Computed values

Within r2SCAN, a (110) slab of monoclinic Rb$_{2}$TcCl$_{2}$I$_{4}$ (C2/m) (12.2 Å film) is found to have a surface energy of 0.07 J/m².
Within r2SCAN, Ta5S8 (C2/m) is found to have a density of states within about 0.4 eV of the Fermi level of 0.493 states/eV per atom.
Within MACE-MPA-0 (machine-learned potential), rhombohedral Ti$_{2}$Co$_{3}$Ir (R$\bar{3}$m) (remark: doubtful: the cell and its end members may not have kept one structure) is found to have an energy of mixing from TiCo2 and TiIr2 in the Fd-3m structure of -82.71 meV/atom.
Within HSE06+D3(BJ), a sheet of NbF4 (I4/mmm) (3 layers) is found to have a density of states within about 0.2 eV of the Fermi level of 0.265 states/eV per atom.
Manganese-site silver (Ag$_{\mathrm{Mn}}$) in L21 MnFe$_{2}$Si (1 in 8) was studied in PBEsol, where its lattice constant a equals 5.548 Å, its mean distance from the doped site to its 8 nearest neighbours equals 2.506 Å and its change in volume per atom equals 1.526 %.
A (100) slab of tetragonal RhCo$_{2}$ (P4/nmm) (3.9 Å film) was studied in HSE06, where its net magnetic moment equals 1.70 μB per atom.
tetragonal LaYBi (P4/nmm) was studied in PBEsol, where its lowest optical phonon at the zone centre (negative if imaginary) equals 51.29 cm⁻¹.
A neutral tin monovacancy (V$_{\mathrm{Sn}}$) in cubic PdSn$_{2}$ (Fm$\bar{3}$m) (24-atom cell) was studied in PBEsol, where its density of states within about 0.4 eV of the Fermi level equals 0.424 states/eV per atom.
Within HSE06, the (110) surface of PdSn (Pnma) (8.3 Å film) (remark: doubtful: it includes the strain energy of another functional's geometry) is found to have a surface energy of 1.16 J/m².
A (10$\bar{1}$1) slab of trigonal Ba$_{2}$SrSb$_{2}$ (P$\bar{3}$m1) (12.3 Å film) was studied in PBEsol, where its surface energy equals 0.45 J/m².
monoclinic Ti$_{2}$Se$_{3}$ (P2$_{1}$/m) was studied in r2SCAN, where its volume equals 20.6 Å³ per atom.
Within r2SCAN, orthorhombic CdHg$_{4}$STe$_{4}$ (Imm2) is found to have a lattice constant a of 4.560 Å, a lattice constant b of 22.80 Å, a lattice constant c of 6.412 Å, a density of 7.257 g/cm³, a mean distance to the nearest neighbour of 2.728 Å and a shortest distance between two atoms of 2.607 Å.